Relaxed structures from a DFT study of interstitial Cu near the interface of SiO2 on Si3N4

They can include metastable forms and reference structures, such as a clean host or a free molecule. Learned potentials proposed many of the starting structures, and made any amorphous part.

A periodic cell (CuH11N81O75Si97, charge -1), relaxed in r2SCAN:
265
Lattice="11.3 0 0 0 11.3 0 0.0291 0.0511 25.4063" pbc="T T T"
O 6.312 10.142 0.119
Si 6.879 8.623 0.242
N 1.807 6.473 0.328
Si 3.232 9.73 0.31
O 10.51 10.599 0.318
O 9.003 5.926 0.371
N 10.726 7.861 0.409
Si 9.649 2.263 0.692
O 5.001 5.922 0.782
N 4.201 8.365 0.808
O 11.107 2.956 0.916
N 1.682 9.274 0.854
Si 1.167 2.014 1.058
Si 6.139 4.806 1.092
N 3.796 11.151 1.062
N 8.324 3.117 1.283
Si 3.496 3.825 1.313
Si 5.529 10.923 1.268
Si 10.024 6.618 1.427
N 6.289 1.053 1.589
O 2.583 2.527 1.641
N 5.106 3.517 1.708
N 9.276 0.878 1.819
N 6.648 7.966 1.822
Si 10.633 11.138 1.895
N 11.223 5.506 1.986
Si 1.545 6.133 1.962
Si 7.79 1.612 2.069
N 0.689 0.885 2.211
N 2.729 4.957 2.312
N 7.128 5.292 2.427
Si 5.053 8.422 2.381
Si 1.324 9.195 2.574
Si 5.536 2.162 2.715
Si 8.06 3.904 2.812
N 10.997 9.766 2.834
N 5.228 10.066 2.777
N 9.174 7.115 2.9
Si 3.775 11.031 2.874
Si 7.418 6.933 2.966
H 10.282 9.064 2.991
N 1.5 7.544 3.059
N 7.09 2.556 3.398
Si 11.007 4.614 3.454
H 3.649 6.899 3.491
N 2.404 10.192 3.482
N 4.326 1.271 3.601
N 0.907 3.422 3.72
N 9.52 3.845 3.727
N 4.438 7.495 3.69
Si 0.73 1.692 3.847
Si 2.412 4.242 3.844
H 9.748 1.857 4.153
N 10.496 1.258 4.463
Si 9.69 6.713 4.55
N 11.197 5.992 4.621
N 6.86 7.386 4.58
N 2.457 5.673 4.71
Si 1.379 6.92 4.732
N 1.998 1.139 4.88
N 3.474 3.527 4.964
Si 3.56 1.865 5.1
N 8.466 5.547 5.109
Si 1.932 10.712 5.101
H 7.465 2.431 5.22
Si 5.277 7.218 5.176
Si 9.07 4.012 5.469
N 0.379 10.402 5.676
Si 10.338 0.3 5.828
N 9.31 7.767 5.85
Si 7.823 6.846 5.933
N 8.138 2.676 5.95
Si 3.344 4.988 5.957
N 4.902 5.67 6.009
H 5.627 10.716 6.134
N 1.888 7.692 6.206
N 3.132 10.128 6.186
N 8.983 10.652 6.286
H 10.898 4.985 6.405
N 4.248 1.523 6.631
N 5.11 8.287 6.557
N 10.218 4.279 6.656
Si 3.394 8.525 6.808
Si 9.361 9.064 6.921
Si 4.411 11.102 6.851
N 10.799 0.823 7.356
N 2.308 5.14 7.351
Si 5.839 5.254 7.424
N 7.036 6.55 7.396
Si 0.427 10.625 7.404
Si 7.53 2.452 7.55
N 6.128 3.536 7.576
Si 1.858 6.765 7.74
N 6.866 0.822 7.848
N 7.753 9.137 7.76
Si 8.062 10.878 7.775
Si 6.37 8.136 7.879
N 10.826 9.257 7.943
Si 4.738 2.546 8.048
N 1.689 0.174 8.188
N 0.644 3.105 8.246
Si 10.309 3.733 8.249
N 3.208 7.654 8.306
Si 0.569 1.444 8.531
N 8.971 2.671 8.516
N 4.357 10.745 8.537
Si 2.005 4.013 8.623
N 4.947 5.518 8.839
N 3.338 3.068 8.864
N 0.607 6.926 8.919
Si 5.715 0.338 9.167
N 8.915 11.149 9.238
Si 0.308 8.589 9.311
Si 4.326 6.982 9.446
Si 2.741 10.9 9.419
N 5.64 8.117 9.476
N 5.251 1.875 9.604
N 10.245 4.833 9.562
H 5.27 4.92 9.592
Si 9.436 1.459 9.68
N 1.761 9.494 9.876
N 11.104 1.322 10.073
H 9.424 4.74 10.143
N 1.731 4.817 10.13
Si 0.264 5.716 10.181
N 6.458 10.627 10.291
Si 3.709 2.199 10.385
N 2.871 0.775 10.603
Si 8.03 11.169 10.699
N 10.905 8.694 10.865
Si 5.832 9.137 10.851
N 8.344 1.573 10.991
N 3.859 6.474 11.026
H 8.792 7.06 10.997
Si 2.929 4.979 11.33
Si 1.145 9.307 11.478
Si 0.652 1.24 11.66
N 3.713 3.457 11.667
Si 9.971 7.552 11.727
N 11.155 6.247 11.804
N 4.421 9.16 11.909
O 6.978 8.725 11.962
Si 3.714 7.627 12.301
N 0.836 10.733 12.298
N 8.587 10.776 12.291
N 2.006 8.032 12.422
Si 8.874 1.208 12.569
O 2.217 5.41 12.748
N 10.463 1.674 12.75
Si 1.131 6.614 12.907
O 5.594 4.679 12.985
Si 7.33 9.942 13.022
N 5.972 11.047 13.071
Si 4.442 3.524 13.26
N 9.584 8.165 13.291
Si 4.492 10.232 13.317
H 10.109 9.023 13.453
O 3.168 11.104 13.604
O 7.815 1.686 13.73
O 5.196 2.186 13.703
N 4.619 7.02 13.754
Si 1.57 10.812 13.802
Si 5.975 5.938 13.921
O 7.431 6.721 13.9
Si 6.331 1.121 14.019
Si 11.313 1.966 14.141
O 1.046 3.208 14.29
O 0.769 6.866 14.492
Si 8.383 7.935 14.485
O 3.509 3.809 14.62
O 0.818 0.636 14.679
N 7.501 9.412 14.665
O 1.366 9.476 14.714
N 4.769 9.515 14.912
Si 4.435 7.891 15.23
O 10.223 2.283 15.312
Si 2.171 3.339 15.431
O 6.163 5.169 15.359
Si 1.438 8.04 15.411
O 6.271 0.484 15.534
Si 6.207 10.139 15.637
O 2.954 7.63 15.801
O 9.091 7.743 15.941
O 2.384 1.914 16.264
O 5.519 7.395 16.372
O 1.51 4.394 16.549
Si 6.261 5.992 16.732
Si 10.235 2.005 16.868
O 10.413 5.741 16.869
O 0.755 8.216 16.884
O 8.743 1.524 17.212
Si 9.241 6.789 17.222
O 0.054 0.941 17.333
Si 1.662 0.896 17.345
O 6.134 9.908 17.271
Si 0.17 4.662 17.442
O 7.747 6.152 17.383
O 1.956 10.564 17.469
O 10.595 3.337 17.71
O 5.422 5.136 17.786
Si 1.201 9.242 18.058
O 4.667 2.766 18.366
Si 7.939 1.776 18.562
O 7.249 3.242 18.594
Si 5.818 10.739 18.619
O 2.245 1.536 18.736
Si 5.772 3.894 18.73
O 9.629 7.524 18.654
O 4.362 0.127 18.779
O 6.815 0.676 18.752
O 11.108 9.703 18.777
O 0.562 5.19 18.927
Si 3.808 1.614 19.115
O 2.072 8.374 19.179
Si 9.96 8.851 19.52
O 9.005 1.52 19.75
O 8.574 9.617 19.804
O 6.026 9.819 19.958
O 5.716 4.577 20.197
O 3.819 6.535 20.217
Si 0.731 4.955 20.494
Si 2.515 7.474 20.453
O 3.916 2.096 20.663
O 1.834 3.804 20.71
Si 7.36 9.846 20.872
O 1.303 6.444 20.993
Si 4.835 5.586 21.09
O 10.582 8.73 21.078
Si 8.931 1.005 21.268
O 10.651 4.581 21.334
Si 3.131 3.224 21.499
O 7.65 11.319 21.543
O 10.226 0.088 21.616
O 2.875 8.458 21.703
O 3.967 4.534 21.979
O 5.798 6.518 21.974
O 7.293 8.693 22.013
O 8.939 2.415 22.078
Si 10.833 10.002 22.139
Cu 11.128 7.099 22.419
O 1.119 10.27 22.353
Si 10.037 3.542 22.489
O 2.652 2.441 22.802
Si 6.817 7.388 22.875
Si 2.198 9.217 22.947
O 11.291 2.667 22.978
O 8.118 6.479 23.266
O 10.151 9.451 23.494
Si 1.408 2.921 23.682
O 9.359 4.339 23.724
O 1.449 4.612 23.737
O 1.255 8.13 23.757
O 3.68 6.548 23.991
O 3.221 9.808 24.051
N 6.122 7.774 24.387
Si 8.338 5.368 24.456
Si 2.552 5.495 24.573
H 9.55 1.827 24.726
O 1.499 1.854 24.895
O 6.922 4.775 25.011
Si 4.709 7.165 25.132
Si 9.967 9.277 25.103
O 3.367 4.226 25.161
O 8.447 8.884 25.32
Si 1.084 7.989 25.389

A periodic cell (CuH11N81O75Si97, charge +2, net moment 1 μB), relaxed in r2SCAN:
265
Lattice="11.3 0 0 0 11.3 0 0.0291 0.0511 25.4063" pbc="T T T"
O 6.312 10.13 0.133
N 1.81 6.468 0.333
Si 6.885 8.618 0.253
Si 3.221 9.729 0.307
O 10.519 10.596 0.313
O 9.023 5.905 0.368
N 10.729 7.862 0.43
Si 9.655 2.245 0.669
O 5.001 5.925 0.8
N 4.202 8.364 0.815
O 11.094 2.956 0.939
N 1.681 9.265 0.871
Si 1.163 2.018 1.056
Si 6.128 4.799 1.075
N 3.782 11.142 1.086
N 8.309 3.09 1.239
Si 3.491 3.822 1.314
Si 5.512 10.905 1.272
Si 10.037 6.613 1.423
N 6.267 1.036 1.593
O 2.57 2.534 1.666
N 5.104 3.51 1.712
N 9.277 0.87 1.822
N 6.652 7.964 1.843
Si 10.639 11.127 1.881
Si 7.777 1.584 2.035
N 11.23 5.51 1.998
Si 1.557 6.133 1.959
N 0.681 0.888 2.219
N 2.739 4.958 2.33
N 7.134 5.272 2.414
Si 5.045 8.413 2.381
Si 1.321 9.19 2.574
Si 5.529 2.151 2.715
Si 8.053 3.872 2.754
N 10.993 9.768 2.848
N 5.22 10.053 2.798
Si 7.416 6.908 2.946
N 9.168 7.076 2.93
Si 3.768 11.018 2.887
H 10.277 9.06 2.963
N 1.5 7.54 3.069
N 7.101 2.537 3.382
Si 11.001 4.624 3.448
H 3.687 6.843 3.472
N 2.395 10.182 3.51
N 4.32 1.265 3.631
N 0.891 3.432 3.744
N 9.491 3.871 3.709
N 4.449 7.466 3.697
Si 0.716 1.7 3.835
Si 2.406 4.241 3.848
H 9.689 1.649 3.933
N 10.47 1.301 4.462
Si 9.706 6.736 4.572
N 6.876 7.251 4.609
N 2.453 5.67 4.728
N 11.196 5.993 4.651
Si 1.382 6.923 4.722
N 1.963 1.14 4.905
N 3.447 3.517 4.995
Si 3.535 1.854 5.111
Si 1.902 10.71 5.1
H 7.402 2.397 5.207
Si 5.264 7.162 5.182
N 8.548 5.522 5.273
Si 9.051 3.907 5.413
N 0.336 10.397 5.672
Si 10.287 0.297 5.779
N 9.285 7.786 5.873
N 8.053 2.657 5.957
Si 3.318 4.975 5.971
N 4.881 5.644 6.047
Si 7.827 6.838 6
N 1.869 7.704 6.206
N 3.089 10.141 6.235
H 10.937 4.889 6.298
N 8.921 10.68 6.28
H 5.563 10.663 6.433
N 5.093 8.259 6.549
N 10.224 4.231 6.61
N 4.184 1.528 6.687
Si 3.374 8.522 6.792
Si 9.311 9.097 6.926
Si 4.293 11.127 6.981
N 10.75 0.861 7.296
N 2.272 5.169 7.368
N 7.013 6.545 7.447
Si 0.376 10.643 7.379
Si 5.796 5.258 7.472
Si 7.454 2.473 7.562
N 6.062 3.533 7.658
Si 1.832 6.803 7.741
N 7.71 9.157 7.765
Si 7.985 10.899 7.766
N 6.795 0.863 7.931
Si 6.339 8.137 7.889
N 10.771 9.299 7.962
Si 4.663 2.543 8.099
N 1.639 0.218 8.156
N 0.556 3.183 8.255
Si 10.226 3.811 8.269
N 3.183 7.687 8.318
Si 0.528 1.497 8.408
N 8.917 2.726 8.505
Si 1.956 4.079 8.64
N 4.218 10.839 8.706
N 3.242 3.074 8.882
N 4.896 5.534 8.878
N 0.591 6.961 8.941
N 8.889 11.184 9.199
Si 5.66 0.37 9.258
Si 0.245 8.616 9.317
Si 4.294 7.016 9.464
N 5.616 8.147 9.484
Si 2.598 10.969 9.453
Si 9.399 1.484 9.612
N 10.193 4.906 9.568
H 5.26 4.977 9.646
N 5.088 1.862 9.717
N 1.698 9.548 9.88
N 11.094 1.311 9.973
H 9.338 4.903 10.108
N 1.687 4.824 10.172
Si 0.239 5.76 10.211
N 6.475 10.646 10.305
Si 3.56 2.3 10.436
N 2.41 0.995 10.683
Si 8.057 11.184 10.695
N 10.895 8.694 10.897
Si 5.862 9.144 10.869
N 8.432 1.591 10.999
N 3.835 6.504 11.047
H 8.782 7.063 11.044
Si 0.647 0.876 11.392
Si 2.908 5.025 11.371
Si 1.165 9.221 11.484
N 3.661 3.485 11.719
N 11.152 6.261 11.841
Si 9.957 7.554 11.777
O 7.04 8.748 11.947
N 4.455 9.188 11.923
N 8.705 10.765 12.248
Si 3.748 7.651 12.336
N 0.935 10.688 12.287
N 2.018 8.021 12.422
Si 9.077 1.181 12.515
N 10.779 1.615 12.604
O 2.206 5.415 12.794
O 5.601 4.757 12.929
Si 1.131 6.619 12.955
Si 7.434 9.948 13.021
N 6.082 11.073 13.048
Si 4.532 3.549 13.265
N 9.61 8.17 13.333
Si 4.599 10.259 13.333
H 10.184 8.983 13.539
O 3.245 11.134 13.542
O 5.413 2.254 13.597
O 8.044 1.639 13.704
N 4.637 7.062 13.768
Si 1.682 10.755 13.821
Si 5.997 5.974 13.922
O 7.447 6.762 13.909
Si 6.505 1.154 13.979
Si 0.117 1.908 14.142
O 1.222 3.077 14.175
O 0.812 6.882 14.536
Si 8.408 7.949 14.533
O 0.89 0.572 14.641
O 3.612 3.755 14.63
O 1.484 9.433 14.701
N 7.57 9.451 14.667
N 4.839 9.556 14.914
O 10.276 2.236 15.218
O 6.173 5.166 15.33
Si 4.499 7.929 15.261
Si 2.258 3.285 15.419
O 6.381 0.538 15.493
Si 1.505 8.025 15.479
Si 6.281 10.194 15.643
O 3.028 7.643 15.854
O 9.121 7.763 15.973
O 2.43 1.863 16.243
O 5.615 7.408 16.348
O 1.522 4.346 16.46
Si 6.31 5.975 16.719
Si 10.249 1.991 16.809
O 10.491 5.763 16.833
O 0.792 8.241 16.913
O 8.754 1.529 17.145
Si 9.29 6.762 17.223
O 0.081 0.941 17.265
O 7.81 6.094 17.339
O 6.168 9.95 17.255
Si 1.69 0.891 17.369
Si 0.213 4.647 17.408
O 1.969 10.566 17.502
O 10.593 3.342 17.602
O 5.458 5.14 17.771
Si 1.243 9.24 18.12
O 4.685 2.783 18.362
Si 7.973 1.78 18.523
O 7.284 3.245 18.562
Si 5.828 10.768 18.613
O 6.841 0.691 18.731
O 2.255 1.572 18.734
Si 5.806 3.897 18.724
O 9.66 7.481 18.662
O 4.373 0.153 18.752
O 0.61 5.118 18.897
O 11.142 9.672 18.852
Si 3.824 1.637 19.118
O 2.138 8.382 19.198
Si 9.965 8.809 19.529
O 9.058 1.493 19.69
O 8.574 9.565 19.799
O 6.027 9.832 19.939
O 5.76 4.575 20.191
O 3.869 6.534 20.22
Si 0.764 4.972 20.49
Si 2.546 7.451 20.475
O 3.933 2.096 20.666
O 1.842 3.798 20.737
O 1.331 6.444 20.944
Si 7.357 9.856 20.851
Si 4.857 5.565 21.085
O 10.535 8.635 21.122
Si 8.971 0.989 21.215
O 10.66 4.59 21.303
Si 3.144 3.219 21.509
O 7.675 11.324 21.503
O 10.244 11.333 21.566
O 2.923 8.43 21.727
O 8.979 2.398 22.022
O 3.997 4.521 21.982
O 5.832 6.476 21.997
O 7.266 8.71 22.017
Si 10.855 9.971 22.141
Cu 9.621 7.285 22.204
O 1.135 10.225 22.317
Si 10.06 3.539 22.438
O 2.672 2.434 22.817
Si 6.778 7.412 22.876
O 11.296 2.667 22.973
Si 2.211 9.181 22.952
O 8.17 6.534 23.255
O 10.141 9.447 23.497
Si 1.415 2.919 23.672
O 9.341 4.341 23.667
O 1.448 4.604 23.744
O 1.263 8.141 23.777
O 3.685 6.544 23.996
O 3.224 9.812 24.058
N 6.135 7.75 24.41
Si 8.358 5.346 24.454
Si 2.547 5.491 24.564
H 9.578 1.8 24.706
O 1.49 1.861 24.901
O 6.922 4.804 24.991
Si 4.699 7.159 25.139
Si 9.974 9.271 25.107
O 3.37 4.232 25.171
O 8.454 8.872 25.333
Si 1.089 7.986 25.378

A periodic cell (CuH11N81O75Si97, net moment 1 μB), relaxed in r2SCAN:
265
Lattice="11.3 0 0 0 11.3 0 0.0291 0.0511 25.4063" pbc="T T T"
O 6.319 10.143 0.124
N 1.811 6.476 0.335
Si 6.885 8.627 0.254
Si 3.229 9.74 0.305
O 10.51 10.607 0.319
O 9.032 5.922 0.356
N 10.733 7.867 0.42
Si 9.653 2.269 0.692
O 5.005 5.927 0.79
N 4.204 8.374 0.809
O 11.107 2.964 0.925
N 1.686 9.277 0.861
Si 1.17 2.022 1.06
Si 6.142 4.81 1.089
N 3.797 11.156 1.068
N 8.32 3.125 1.274
Si 3.498 3.832 1.314
Si 5.528 10.926 1.27
Si 10.037 6.624 1.433
N 6.288 1.055 1.592
O 2.586 2.534 1.647
N 5.111 3.52 1.705
N 9.278 0.887 1.816
N 6.65 7.971 1.829
Si 10.636 11.146 1.897
N 11.228 5.509 1.994
Si 1.55 6.137 1.966
Si 7.79 1.616 2.064
N 0.693 0.891 2.214
N 2.735 4.961 2.322
N 7.137 5.297 2.418
Si 5.051 8.428 2.385
Si 1.325 9.199 2.574
Si 5.537 2.165 2.717
Si 8.063 3.907 2.808
N 10.999 9.773 2.837
N 5.229 10.071 2.783
N 9.174 7.118 2.901
Si 3.775 11.035 2.878
Si 7.418 6.935 2.968
H 10.283 9.072 2.993
N 1.499 7.548 3.065
N 7.094 2.561 3.397
Si 11.007 4.617 3.459
H 3.642 6.907 3.487
N 2.405 10.194 3.491
N 4.327 1.277 3.613
N 0.907 3.426 3.729
N 9.518 3.846 3.73
N 4.434 7.496 3.692
Si 0.731 1.696 3.846
Si 2.413 4.246 3.849
H 9.748 1.871 4.133
N 10.488 1.265 4.452
Si 9.686 6.716 4.55
N 11.192 5.996 4.63
N 6.854 7.385 4.583
N 2.453 5.676 4.719
Si 1.373 6.923 4.732
N 1.992 1.141 4.892
N 3.467 3.529 4.98
Si 3.555 1.866 5.109
N 8.46 5.549 5.106
Si 1.924 10.713 5.101
H 7.443 2.44 5.23
Si 5.271 7.214 5.176
Si 9.058 4.014 5.467
N 0.361 10.401 5.664
Si 10.318 0.302 5.806
Si 7.815 6.843 5.933
N 9.298 7.77 5.853
N 8.114 2.688 5.962
Si 3.337 4.992 5.964
N 4.9 5.665 6.018
N 1.878 7.7 6.21
N 3.122 10.133 6.202
H 5.612 10.698 6.265
N 8.96 10.662 6.284
H 10.881 4.995 6.397
N 5.1 8.28 6.562
N 4.229 1.527 6.657
N 10.203 4.29 6.658
Si 3.385 8.524 6.806
Si 9.338 9.07 6.915
Si 4.367 11.113 6.906
N 10.781 0.833 7.333
N 2.299 5.159 7.36
Si 5.83 5.258 7.438
N 7.033 6.549 7.402
Si 0.401 10.624 7.383
Si 7.521 2.464 7.565
N 6.115 3.536 7.625
Si 1.847 6.782 7.745
N 7.738 9.146 7.763
Si 8.043 10.885 7.777
N 6.849 0.841 7.893
Si 6.362 8.133 7.878
N 10.804 9.266 7.945
N 1.675 0.177 8.146
Si 4.722 2.546 8.072
N 0.634 3.125 8.244
Si 10.298 3.753 8.249
N 3.194 7.671 8.316
Si 0.571 1.46 8.471
N 8.974 2.677 8.52
Si 1.992 4.039 8.625
N 4.302 10.785 8.611
N 4.934 5.53 8.849
N 3.322 3.093 8.869
N 0.599 6.939 8.934
Si 5.703 0.345 9.204
N 8.922 11.151 9.226
Si 0.282 8.601 9.313
Si 4.316 6.997 9.449
Si 2.676 10.928 9.414
N 5.634 8.129 9.478
N 10.24 4.84 9.573
H 5.273 4.947 9.606
Si 9.452 1.455 9.661
N 5.174 1.853 9.66
N 1.738 9.516 9.872
N 11.136 1.298 10.033
N 1.721 4.82 10.147
H 9.412 4.757 10.145
Si 0.257 5.726 10.194
N 6.474 10.63 10.3
Si 3.637 2.245 10.394
N 2.613 0.891 10.598
Si 8.054 11.168 10.696
N 10.909 8.701 10.885
Si 5.848 9.136 10.856
N 8.397 1.568 10.998
N 3.856 6.486 11.035
H 8.798 7.067 11.005
Si 2.924 4.998 11.345
Si 0.743 1.075 11.52
Si 1.167 9.273 11.476
N 3.683 3.46 11.691
Si 9.973 7.553 11.744
N 11.158 6.252 11.821
N 4.434 9.175 11.915
O 6.997 8.723 11.962
Si 3.73 7.637 12.313
N 0.926 10.727 12.286
N 8.64 10.756 12.275
N 2.014 8.029 12.422
Si 8.977 1.182 12.55
N 10.598 1.624 12.695
O 2.219 5.414 12.768
Si 1.135 6.616 12.925
O 5.591 4.708 12.959
Si 7.375 9.938 13.019
N 6.021 11.053 13.065
Si 4.477 3.526 13.259
N 9.596 8.159 13.309
Si 4.542 10.24 13.328
H 10.124 9.012 13.481
O 3.214 11.125 13.597
O 7.921 1.652 13.723
O 5.296 2.212 13.658
N 4.625 7.036 13.761
Si 1.628 10.789 13.818
Si 5.98 5.948 13.919
O 7.436 6.728 13.907
Si 6.413 1.13 14.002
Si 0.038 1.928 14.147
O 1.125 3.125 14.223
O 0.792 6.872 14.512
Si 8.393 7.932 14.501
O 3.549 3.773 14.625
O 0.846 0.602 14.667
N 7.532 9.421 14.666
O 1.42 9.456 14.71
N 4.8 9.526 14.916
Si 4.462 7.902 15.245
O 10.25 2.275 15.291
O 6.158 5.16 15.345
Si 2.201 3.299 15.417
Si 1.467 8.032 15.442
O 6.32 0.502 15.519
Si 6.241 10.157 15.636
O 2.985 7.634 15.83
O 9.101 7.738 15.953
O 2.4 1.88 16.257
O 5.557 7.393 16.366
O 1.499 4.351 16.505
Si 6.275 5.975 16.724
Si 10.24 1.992 16.856
O 10.438 5.729 16.852
O 0.77 8.225 16.902
O 8.745 1.514 17.183
Si 9.256 6.758 17.215
O 0.06 0.925 17.311
O 6.149 9.921 17.263
Si 1.67 0.884 17.358
Si 0.184 4.64 17.435
O 7.768 6.112 17.364
O 1.959 10.556 17.493
O 10.592 3.324 17.691
O 5.433 5.128 17.78
Si 1.231 9.227 18.097
O 4.674 2.765 18.367
Si 7.952 1.768 18.544
O 7.264 3.234 18.58
Si 5.816 10.747 18.61
O 6.823 0.675 18.749
O 2.244 1.546 18.737
Si 5.786 3.887 18.727
O 9.635 7.488 18.653
O 4.362 0.134 18.765
O 11.138 9.663 18.848
O 0.584 5.16 18.913
Si 3.809 1.62 19.118
O 2.124 8.372 19.189
Si 9.957 8.809 19.523
O 9.031 1.494 19.718
O 8.572 9.578 19.803
O 6.021 9.821 19.947
O 5.744 4.567 20.195
O 3.861 6.536 20.219
Si 0.752 4.982 20.498
Si 2.538 7.455 20.473
O 3.916 2.093 20.664
O 1.832 3.803 20.724
Si 7.353 9.853 20.854
O 1.331 6.447 20.964
Si 4.847 5.566 21.085
O 10.527 8.636 21.119
Si 8.961 0.985 21.239
O 10.653 4.588 21.31
Si 3.129 3.22 21.503
O 7.667 11.315 21.523
O 10.239 11.333 21.574
O 2.923 8.44 21.717
O 8.975 2.393 22.046
O 3.983 4.522 21.978
O 5.827 6.474 21.992
O 7.267 8.7 22.012
Si 10.855 9.969 22.145
Cu 9.612 7.299 22.216
O 1.136 10.225 22.307
Si 10.058 3.539 22.452
O 2.66 2.439 22.811
Si 6.773 7.408 22.881
O 11.3 2.671 22.974
Si 2.214 9.185 22.951
O 8.164 6.53 23.249
O 10.149 9.45 23.5
Si 1.415 2.926 23.684
O 9.341 4.35 23.667
O 1.449 4.611 23.743
O 1.27 8.143 23.773
O 3.685 6.55 23.995
O 3.228 9.822 24.049
N 6.13 7.761 24.403
Si 8.359 5.352 24.464
Si 2.547 5.5 24.572
H 9.558 1.844 24.721
O 1.495 1.86 24.899
O 6.924 4.809 24.99
Si 4.699 7.166 25.144
Si 9.976 9.279 25.118
O 3.37 4.236 25.165
O 8.451 8.874 25.308
Si 1.093 7.995 25.38
